Calculations on zircon-type VYO4 (under uniaxial strain of +0.5% in the [001] direction) with PET-OMAD-S (machine-learned potential) yield an E_strained − E_unstrained of 0.259 meV atom⁻¹ and an applied uniaxial stress (σ > 0 for tension) of 1.255 GPa.

With r²SCAN, we obtain for Ti3HfSi2C6 (No. 156) (+0.75% (0001) biaxial strain) an E_strained − E_unstrained of 1.487 meV atom⁻¹ and an average in-plane normal stress (+ tensile, − compressive) of 2.493 GPa.

With r²SCAN, we obtain for ZnMgSe2 (No. 166) (-3.6% (10-10) biaxial strain, out-of-plane dimension fixed) an E_strained − E_unstrained of 31.27 meV atom⁻¹ and an average in-plane normal stress (+ tensile, − compressive) of -7.699 GPa.

Calculations on Al4GaN2P3 (No. 119) (+0.8% (001) biaxial strain) with SG4 yield an E_strained − E_unstrained of 0.841 meV atom⁻¹ and an average in-plane normal stress (+ tensile, − compressive) of 1.102 GPa.

With GGA-PBEsol, we obtain for Al2InP2As (No. 119) (under uniaxial strain of -1.2% in the [110] direction) an E_strained − E_unstrained of 0.716 meV atom⁻¹ and an applied uniaxial stress (σ > 0 for tension) of -0.817 GPa.

Calculations on Zn4CdSeTe4 (No. 160) (+2.4% (10-10) biaxial strain) with PET-MAD-S 1.6 (machine-learned potential) yield an E_strained − E_unstrained of 8.578 meV atom⁻¹ and an average in-plane normal stress (+ tensile, − compressive) of 1.963 GPa.

With HSE, we obtain for Fe3Si (Fm-3m) (-1.2% uniaxial strain along [110]) (remark: doubtful: the reference from which the result counts may be unsound) an E_strained − E_unstrained of -40.90 meV atom⁻¹ and an applied uniaxial stress (σ > 0 for tension) of 9.566 GPa.

Calculations on β′-MoO3 (P21/c) (+2% biaxial strain in the (001) plane) with GGA-PBEsol yield an E_strained − E_unstrained of 2.451 meV atom⁻¹ and an average in-plane normal stress (+ tensile, − compressive) of 1.454 GPa.